Computed values

With HISS, we obtain for Mg on Si's site next to interstitial Li in alpha-quartz SiO2 in P3221 (net spin 1 μB at charge +2 and 2 μB at charge +1, in a metastable form at charge +1) (remark: it has rearranged away from the named sites; the same atoms are lower as another defect; a lower electronic state was found; such values missed their lab check) an E$_{em}$ for electron capture at q = +2 (vertical, if radiative) of 2.08 eV and a vertical optical transition energy for hole ionization at q = +2 of 6.90 eV.
With RPBE, we obtain for Cd$_{\mathrm{Zr}}$ in cubic ZrN (remark: not checked against measurements) a diagonal component of the isotropic elastic dipole tensor, P$_{11}$ = P$_{22}$ = P$_{33}$ (positive for lattice expansion) of 4.7 eV.
With DFT-r2SCAN, we obtain for an In atom (bonded to 4 O and 1 H; to 4 O without the defect; 2.08 Å from the defect) at interstitial H (charge -1; as H on metal; nearest metals In at 2.0 Å, In at 2.1 Å, In at 2.1 Å, In at 2.4 Å and In at 4.0 Å) in amorphous indium gallium oxide with an atomic In:Ga ratio of 3:1 (remark: not checked against measurements; a learned potential made the glass; usually not the lowest form at this charge; without the cell's charged background, about 0.2 eV higher per unit of positive charge; with the core hole its sign may differ) an In 1s binding energy shift without final-state effects, relative to the In average in the defect-free film of 0.03 eV and a change in the atom's initial-state In 1s binding energy on introducing the defect of -0.21 eV.
With DD-r²SCAN, we obtain for C$_{\mathrm{O}}$ in c-In$_{2}$O$_{3}$ (net spin 1 μB at charge +5 and 0 μB at charge +4, in a metastable form at charge +4) (remark: it has rearranged away from the named sites; one charge is never the lowest (negative U); the same atoms are lower as another defect; an unsure charge correction; the host also self-traps holes; such values missed their lab check) an emission FWHM at 0 K for hole capture in charge state +4 of 0.41 eV.
With DFT-r2SCAN, we obtain for Sn migration along the hcp Ru (10$\bar{1}$2)[1$\bar{2}$10] symmetric tilt GB (remark: this method missed its lab check) an energy of substitutional Sn relative to the lowest-energy Sn configuration there of 0.00 eV and a relative stability of the Sn_Ru–V_Ru pair (energy above the most stable Sn state there) of 0.90 eV.
With DFT-r2SCAN, we obtain for the •Ga≡N3 defect near the interface of SiO$_{2}$ on polar-face Al$_{0.25}$Ga$_{0.75}$N (0.6 Å into the Al0.25Ga0.75N from interface 1, the metal face, (0001), of Al0.25Ga0.75N against SiO2, total charge 0, reaction: among the atoms of Ga-Cl + H2O, a step that breaks Al-Cl and forms Al-O) (remark: one path at one site in one model; a more direct path may be much lower; may include a change elsewhere in the stack; the reactants have a lower arrangement; not checked against measurements) an activation barrier in the forward direction of 0.38 eV.
With RPBE, we obtain for a single Al adatom on Ni(111) under 1.5% of biaxial tension a nearest-neighbour distance to Ni at the saddle point for the most facile hop of 2.30 Å, a h$_{TS}$ of the easiest hop (zero at the clean surface's outermost atom) of 1.81 Å, a Bader partial charge at the lowest-barrier hop's transition state of 0.91 e and a magnitude of the Hirshfeld atomic spin population N↑ − N↓ of the adatom at the easiest hop's saddle point of 0.08 Bohr magnetons.
With DD-r²SCAN, we obtain for B on Si's site next to interstitial Cr in diamond cubic Si in Fd-3m (net spin 4 μB at charge +1 and 5 μB at charge 0) (remark: such values missed their lab check) an E$_{em}$ for electron capture at q = +1 (vertical, if radiative) of 1.04 eV, a vertical photoionization energy for electron emission from charge state 0 of 1.10 eV and a vertical optical transition energy for hole ionization at q = +1 of 0.11 eV.
Calculations on the 12 Zn atoms in non-crystalline In–Ga–Zn oxide with [In]:[Ga]:[Zn] = 2:3:1 (defect-free, quenched sample 7) with LAK on r²SCAN geometries (remark: such values missed their lab check; a learned potential made the glass) yield an average magnitude of the ⁶⁷Zn quadrupole coupling constant C_Q over all Zn atoms of 19.5 MHz, a magnitude of the ⁶⁷Zn quadrupole coupling constant C_Q averaged over the 7 atoms with 4 O nearest neighbors of 18.3 MHz and a magnitude of the ⁶⁷Zn quadrupole coupling constant C_Q averaged over the 5 atoms with 5 O nearest neighbors of 21.1 MHz.
Calculations on an extra Al atom in amorphous GeSe (mean over cells' lowest sites) with PBEsol on r²SCAN geometries (remark: not checked against measurements; a learned potential made the glass) yield a (+/3+) transition level above the valence band of 0.02 eV.
Calculations on Co replacing Si at the coherent interface between C54-TiSi$_{2}$(001) and O-terminated α-quartz SiO$_{2}$(0001) (one solute atom per 0.59 nm², matched at 1:1 surface cells, rotated by 0.1°, SiO2 strained by -2.9% and -3.4%, with a the shortest axis and c the longest) with RPBE (remark: the same calculation in r2SCAN missed its lab check; an idealized interface, with no sites tried inside the SiO2; may depend strongly on the coverage; the conductor would break within itself first; the fracture surfaces are metastable; the bare oxygen-rich face may have a lower form) yield a change in Griffith work of interfacial separation per solute atom (Rice-Wang, negative if embrittling), solute on the TiSi$_{2}$ fracture surface of -0.49 eV.
With DFT-PBEsol, we obtain for Te diffusion in the fcc Ag matrix, away from grain boundaries (remark: the same calculation in r2SCAN missed its lab check) an energy of substitutional Te relative to the lowest-energy Te configuration there of 0.00 eV and a relative stability of the Te_Ag–V_Ag pair (energy above the most stable Te state there) of 0.69 eV.